Calculated properties

One Xe atom in amorphous SiO2 (at one cell's bottleneck, in a ring of 9 Si and 9 O atoms, centred 2.59 Å from the nearest atom of the undisturbed glass, closest contact Xe to O 2.93 Å) was studied in rev-vdW-DF2 on r2SCAN+rVV10 geometries (remark: not checked against measurements; a learned potential made the glass), where its permeation barrier (highest point on the lowest-barrier path through the glass, relative to the free gas) equals 0.82 eV and its E_a for diffusion (highest transition state on the easiest route through the glass vs. the most stable site) equals 1.20 eV.